First-principles data

r²SCAN+rVV10 run on H-terminated Si(110) (one H per surface Si atom), etch step (*Si)SiCl3 → *SiCl + SiCl2(g) (SiCl2 leaving; once the site has reacted with 2 HCl), 1.25 nm² cell (remark: may include the relief of strain in an etched pit) finished: length of the new Si-Cl bond in the product = 2.09 Å